{"formula": "CsKPtTe2S", "sg": "P21/m", "xc": "r2SCAN+rVV10", "cell volume per atom [Å³/atom]": 33}
{"formula": "Sr₂NCl", "sg": "R3̄m", "xc": "r2SCAN+rVV10", "net magnetization [Bohr magnetons per atom]": 0.0}
{"formula": "MoPt₈", "sg": "I4/mmm", "case": "(411) surface", "xc": "DFT (r2SCAN)", "surface energy per unit area [J m-2]": 1.9}
{"formula": "AgMoO2(AsO4)", "sg": "Pna21", "xc": "r2SCAN+rVV10", "modulus of elasticity in shear [GPa]": 26, "Young's modulus E [GPa]": 68}
{"formula": "RbAuSe₃", "sg": "C2/c", "xc": "r2SCAN+rVV10", "heat of formation [eV atom⁻¹]": -0.5}
{"formula": "Mn₄VN₅", "sg": "I4̄", "xc": "DFT (r2SCAN)", "calculated band gap [eV]": 0.0}
{"formula": "KGdO₂", "sg": "R3̄m", "case": "(101̄4) surface", "xc": "DFT (r2SCAN)", "surface energy per unit area [J m-2]": 0.6}
{"formula": "TiSnF₈", "sg": "Cmmm", "xc": "r2SCAN+rVV10", "bulk modulus B_0 [GPa]": 63}
{"formula": "Zr₇N₈", "sg": "Fm3̄m", "xc": "DFT-PBEsol", "cell volume per atom [Å³/atom]": 12}
{"formula": "CaWN2", "sg": "P63/mmc", "xc": "hybrid DFT (HSE06)", "calculated direct gap E_g^dir [eV]": 1.68, "calculated band gap with SOC [eV]": 0.66}
{"formula": "TiTa₃C₄", "sg": "Pm3̄m", "xc": "DFT (r2SCAN)", "volumetric mass density [g/cm^3]": 12.15, "energy relative to competing phases [meV atom⁻¹]": 8, "density of states at the Fermi energy [per eV per atom]": 0.30}
{"formula": "Sr₂MnO₃", "sg": "Pnma", "xc": "r2SCAN+U", "net magnetization [Bohr magnetons per atom]": 0.0}